compound  method  remark  log10 of the desorption rate constant in s⁻¹ (200 °C)  log10 of the desorption rate constant in s⁻¹ (300 °C)  log10 of the desorption rate constant in s⁻¹ (400 °C)
HCN adsorbed on RuAl(110) exposing both Al and Ru atoms  detailed balance with unit sticking on rev-vdW-DF2  this method missed its lab check on binding energies  -6.7  -2.6  0.3
Al(CH3)2Cl on aluminum-terminated D0₂₃-structured ZrAl3(110)  detailed balance with unit sticking on r2SCAN+rVV10//rev-vdW-DF2  the same calculation in rev-vdW-DF2 missed its lab check on binding energies; some starts fell apart, so it may be short-lived  1.3  4.1  6.1
CpH adsorbed on Al-terminated Ni2Al3(10-11)  detailed balance with unit sticking on rev-vdW-DF2  this method missed its lab check on binding energies  -2.6  1.0  3.5
Al(CH3)3 on η2-CuAl(001) with mixed Al/Cu termination (cell axes ordered b < c < a)  detailed balance with unit sticking on r2SCAN+rVV10//rev-vdW-DF2  the same calculation in rev-vdW-DF2 missed its lab check on binding energies  2.9  5.6  7.4